r²SCAN predicts that InSbS4 (P2/m) has a shear modulus G of 16 GPa and a Young modulus of 39 GPa.
r2SCAN+rVV10 predicts that monoclinic Ag₃SbSe₂S₂ (C2) has a shear modulus G of 12 GPa and a Young modulus of 33 GPa.
r²SCAN predicts that HgInPSe (R3m) has a shear modulus G of 23 GPa and a Young modulus of 62 GPa.
r2SCAN+rVV10 predicts that Mg5O4(OH)2 (P-3m1) has a shear modulus G of 68 GPa and a Young modulus of 166 GPa.
r²SCAN gives tetragonal Ga₄V₂Hf (I4/mmm) a shear modulus G of 94 GPa and a Young modulus of 228 GPa.
r2SCAN+rVV10 predicts that triclinic Al₁₁O₁₅N (P1) has a shear modulus G of 128 GPa and a Young modulus of 323 GPa.
r2SCAN+rVV10 gives rhombohedral ScI₃ (R-3) a shear modulus G of 10 GPa and a Young modulus of 24 GPa.
r²SCAN predicts that orthorhombic ZnBi₂O₅ (Pbca) has a shear modulus G of 42 GPa and a Young modulus of 111 GPa.